Crystal & Symmetry & System & Method & Remark & Result \\
\hline
Ga3AlSb3N & Pmm2, orthorhombic & - & BLYP & doubtful: it includes the strain energy of another functional's geometry & heat of formation -0.1 eV/atom \\
NaCu2VSe4 & P-42m, tetragonal & - & mBJ & doubtful & hole effective mass (harmonic mean over directions) 0.838 m_0 \\
Ge2Sn4Se5Te & P3m1, trigonal & -0.5% biaxial strain parallel to (11-20) & r2SCAN & - & strain energy 0.281 meV/atom; average in-plane normal stress (+ tensile, − compressive) -0.332 GPa \\
ScHfTi2C4 & P2/m, monoclinic & - & SevenNet-l3i5 (machine-learned potential) & - & bulk modulus B 218 GPa \\